Within PBE, In2Tl2CdAs4Se (space group R3m) is found to have a density ρ of 6.108 g cm⁻³, a mean nearest-neighbor separation of 2.694 Å, a length of lattice vector a of 4.429 Å, a c of 54.22 Å, an average bond length from In to its 4 closest atoms of 2.696 Å and an average bond length from Tl to its 4 closest atoms of 2.729 Å. HfZrSiGeO8 (space group I-4) was studied in PBEsol, where its density ρ equals 6.870 g cm⁻³, its mean nearest-neighbor separation equals 1.788 Å, its length of lattice vector a equals 4.795 Å, its c equals 10.48 Å, its average bond length from Ge to its 4 closest atoms equals 1.772 Å and its average bond length from Si to its 4 closest atoms equals 1.666 Å.